Computed values

With rVV10, we obtain for a sheet of PdTa2S5Se (Cm) (1 layer) (remark: doubtful: it includes the strain energy of another functional's geometry) an enthalpy of formation of -0.79 eV/atom. With PBE+D3(BJ), we obtain for a neutral Mo antisite on the W site (next to 6 Se) in WMoSe3Te (No. 156) (36-atom cell) an average nearest-neighbor outward relaxation at the defect site of -0.002 Å and a maximum host-atom displacement of 0.005 Å. With r2SCAN, we obtain for Ga substituting for C in CSiO4 (I41md) (25% Ga) a calculated widest band gap in the vicinity of the Fermi level of 2.633 eV and a calculated energy gap between occupied and unoccupied states of 0.000 eV. Calculations on the (100) surface of ordered Ga0.2Al0.8As (No. 44) (8.1 Å film) with PBEsol (remark: doubtful: it includes the strain energy of another functional's geometry) yield a surface energy of 0.78 J m⁻². With r2SCAN, we obtain for neutral interstitial O in smithsonite (ZnCO3) (40-atom cell, from the pure elements) a ΔE_f of 3.15 eV. Calculations on the (11-20) surface of w-AlN (4.7 Å film) with PBE yield a surface energy of 2.29 J m⁻². Calculations on Mg2ZnSiO5 (No. 67) with SevenNet-l3i5 (machine-learned potential) yield an average volume per atom of 10.8 Å³/atom. Calculations on an Ir-for-Ru substitution in Ru2CoNiAl4 (No. 65) (25% Ir) with r2SCAN yield a mean density of states in a window of roughly ±0.4 eV centred on E_F of 0.382 states/eV per atom. With LDA, we obtain for the (110) surface of TiAu2 (No. 139) (9.7 Å film) a net magnetization of 0.00 μ_B/atom. With PBEsol, we obtain for CaHfO2F2 (R3m) a cell length a of 3.668 Å, a length of lattice vector c of 18.54 Å, a density ρ of 6.655 g/cm^3, an avg. NN distance r_NN of 2.139 Å and a minimum interatomic distance of 1.940 Å. Calculations on a neutral Ge-on-Hf antisite in HfGeO4 (C2/c) (24-atom cell, from the pure elements) with rSCAN (remark: doubtful: it includes the strain energy of another functional's geometry) yield a ΔE_f of 8.67 eV. Calculations on a sheet of ordered MoS0.5Se1.5 (No. 8) (2 layers) with PBE+D3(BJ) (remark: doubtful) yield a valence band maximum below the vacuum level of 4.74 eV.